First-principles data

At the SCAN+rVV10 level, an Au-for-Zn substitution in Cu4Zn4Al (space group #139) (1-in-12 replacement) (remark: doubtful: it includes the strain energy of another functional's geometry) shows a ΔE_sub of -0.51 eV.

At the EAM (force field) level, PtAg2 (space group #10) shows an average volume per atom of 15.8 Å³ per atom.

According to r2SCANh, a neutral Cd vacancy in LiCd2GaS4 (space group #121) (simulation box of 32 atoms) has a calculated largest E_g near the Fermi energy of 2.319 eV, a calculated HOMO-LUMO gap of 0.000 eV, a net spin magnetization integrated over the cell of 2 Bohr magnetons and a largest single-site spin moment (m_max) of 0.288 Bohr magnetons.

According to HSE12, a neutral Bi-on-Mg antisite in Mg4Bi3 (space group #220) (simulation box of 28 atoms) has a mean density of states in a window of roughly ±0.4 eV centred on E_F of 0.405 states/eV per atom.

At the HSE level, the ordered Hf0.5Ti1.5P(100) surface (space group #107) (slab thickness = 5.4 Å) shows a calculated electronic band gap of 0.00 eV.

At the HSE level, Zn2Ta4SO11 (space group Pm) shows a calculated largest E_g near the Fermi energy of 3.538 eV and a calculated HOMO-LUMO gap of 3.538 eV.

At the r²SCAN level, a (10-10) thin film of Sr6Pt2Pd (thickness ≈ 13 Å, indices referred to the ordered cell, Au substituted for the outermost Pt) shows a vacuum work function of 2.71 eV.

At the r²SCAN level, Ti2FeIr2PdZnGa (space group #24) shows an average volume per atom of 13.9 Å³ per atom.